Simulation summary

Within r2SCAN meta-GGA, a neutral calcium monovacancy in monoclinic MgCaH4 (P2_1/m) (24-atom cell, chemical potentials of the pure elements) (remark: doubtful: it includes the strain energy of another functional's geometry) is found to have a defect formation enthalpy ΔH_f of 3.77 eV.